DFT results

DD-r²SCAN run on tungstenite (WS2) [P63/mmc, no. 194], C substitutional on S, spin state with total moment 0 μB for defect charge 0 and 1 μB for defect charge -1 (remark: such barriers missed their lab check, and real ones can be far lower) finished: Marcus barrier for hole capture in charge state -1 = 0.48 eV
LAK on r²SCAN geometries run on amorphous multicomponent oxide with In, Ga and Zn cations in a mole ratio of 2:3:1, O atom (bonded to 1 In and 2 Ga; 3.91 Å from the defect) at interstitial H (charge -1; as a hydroxyl; nearest metals Zn at 2.4 Å, Zn at 2.5 Å, In at 2.6 Å, Ga at 2.9 Å and Ga at 3.3 Å) (remark: such values missed their lab check; a learned potential made the glass; metals trap two of the electrons, and in HSE06 such forms are almost never as stable as charge +1; includes a lasting rearrangement of the glass) finished: C_Q(¹⁷O) = 5.55 MHz